DFT results

* Li3TaO4 in C2/m: PBEsol (remark: doubtful: two programs disagree under PBEsol) static dielectric constant 33.5
* Ruddlesden-Popper Sr2TiO4, applied [001]–[110] shear of +2.25%: r2SCAN mean distance to the nearest neighbour 2.113 Å, shortest distance from Ti to its first shell of neighbours 1.947 Å, longest distance from Ti to its first shell of neighbours 1.991 Å
* Sr2YScNi4Zn2 in C222, constrained to the Sr2YScPt4Zn2 lattice: r²SCAN+rVV10 density of states within about 0.2 eV of the Fermi level 0.617 states/eV per atom
* GeSi2 in Imma, -0.5% uniaxial deformation along [010]: r2SCAN longest distance from Ge to its first shell of neighbours 2.433 Å, mean transverse strain 0.096 %
* NbRu3Si4 in R3: BEEF-vdW formation energy -0.53 eV/atom
* AgSn2 in R-3m: LDA lowest optical phonon at the zone centre (negative if imaginary) 96.25 cm⁻¹
* CaZnAl2 in R-3m: AM05 density of states within about 0.2 eV of the Fermi level 0.437 states/eV per atom, mean Fermi velocity 6.445 10⁵ m/s
* CoAsS4 in C2/m: rev-vdW-DF2 calculated smallest direct gap 0.709 eV